formula  symmetry  system  theory  result
hexagonal BaZrAg2Pb2  P-62m, #189  under 2 GPa  DFT (PBE)  lattice constant a 7.420 Å; lattice parameter c 9.706 Å; D_calc 9.244 g/cm^3; mean nearest-neighbour (NN) spacing 2.983 Å; average Ba-site bond length (16 nearest neighbors) 3.687 Å
orthorhombic GaAlPSb  Pmm2, #25  -  DFT (PBEsol)  lattice constant a 4.089 Å; cell parameter along the b axis 4.095 Å; lattice parameter c 5.802 Å; D_calc 4.265 g/cm^3; mean nearest-neighbour (NN) spacing 2.462 Å; minimum first-shell distance around Sb 2.595 Å
tetragonal SrTi2HfO6  P4/mmm, #123  -  DFT (PBE)  lattice constant a 3.905 Å; lattice parameter c 7.705 Å; D_calc 6.471 g/cm^3; mean nearest-neighbour (NN) spacing 2.076 Å
orthorhombic MgLa2Co4Ge4  Cmcm, #63  -  DFT (PBE)  lattice constant a 10.36 Å; cell parameter along the b axis 6.852 Å; lattice parameter c 10.98 Å
rhombohedral Pb2Cd2SnTe5  R3m, #160  -0.75% biaxial strain parallel to (0001)  r2SCAN meta-GGA  lattice constant a 4.435 Å; lattice parameter c 55.10 Å; D_calc 7.409 g/cm^3; mean nearest-neighbour (NN) spacing 3.133 Å; minimum first-shell distance around Pb 3.225 Å; first-shell Pb bond distance (max.) 3.238 Å
orthorhombic RbAgCrF6  Imma, #74  -  PBE+U  lattice constant a 7.503 Å; cell parameter along the b axis 7.591 Å; lattice parameter c 10.54 Å
HoCo8NiSi2  I41/amd  -  DFT (PBE)  lattice constant a 9.633 Å; lattice parameter c 6.261 Å
Nd5Pr3Ni2Cd2  F-43m  -  DFT (PBE)  lattice constant a 13.98 Å